Compound  Space group  Case  Method  Remark  Result
InAs  F4̄3m  [111] compression with full transverse and shear relaxation  HSE06 on r2SCAN geometries  not checked against measurements; in r2SCAN an instability sets in before the peak  ideal compressive strength (estimated at the r2SCAN peak strain) 15.0 GPa
Ru  Fm-3m  in compression along [100], other stresses relaxed  r2SCAN meta-GGA  not checked against measurements; run without spin, though a magnetic state lies lower at the highest stress; in r2SCAN an instability sets in before the peak  first-peak true compressive stress of the perfect crystal 48.9 GPa; compressive engineering strain at peak stress 14.5 %; ratio of theoretical strength to Young's modulus (σth/E) 0.144